{"compound": "alpha-Ga2O3", "space_group": "R-3c", "system": "(0001) surface, 11.2 Å film", "method": "HSE06@PBE", "ionization energy [eV]": 8.17}
{"compound": "GaAlAsSb(112̄0) slab", "space_group": "R3m, no. 160", "system": "slab thickness = 8.3 Å", "method": "DFT (PBE)", "ionization energy [eV]": 4.89}